Simulation summary

BaAs₂ in P6/mmm, #191, constrained to the BaSi₂ lattice by PBE → density of states within about 0.2 eV of the Fermi level 0.336 states/eV per atom
gallium nitride in Fm3̄m, #225, constrained to the ScN lattice by SCAN → density of states within about 0.2 eV of the Fermi level 0.173 states/eV per atom, mean Fermi velocity 2.683 10⁵ m/s